At the rVV10 level, Ge3Cl8 (space group P21/c) shows a volume of 24.6 Å³/atom.
At the DFT-r2SCAN level, a neutral Fe vacancy (site 6 of 6) in Fe6CoPtNi4 (space group Cm) (36-atom cell) shows a mean outward shift of the defect site's first shell of neighbours of -0.049 Å and a largest shift of a host atom of 0.143 Å.
According to DFT-HSE06, Mn2SnS6 (space group C2/m) has a magnetic moment of 0.67 μB/atom.
At the DFT-PBEsol level, neutral V_Mg (site 2 of 2) in Zn3Mg2SSe4 (space group R3m) (40-atom supercell, referenced to the pure elements) (remark: doubtful) shows a formation energy of 4.65 eV.
At the PBEsol+D3 level, Rb4OBr2(100) surface (space group I4/mmm) (t_film = 13.5 Å) (remark: doubtful: it includes the strain energy of another functional's geometry) shows a surface energy of 0.30 J/m2.
At the r²SCAN+rVV10 level, AlGa3Ni3Pd (space group R3) shows a density of states within about 0.4 eV of the Fermi level of 0.343 states/eV per atom.
According to DFT-r2SCAN, GaIn3AlN5 (space group Imm2) has a volume of 13.6 Å³/atom.
According to DFT-HSE06, Al substituting for Mg in BaMg2Si2 (space group I4/mmm) (1 in 10) has a density of states within about 0.4 eV of the Fermi level of 0.251 states/eV per atom.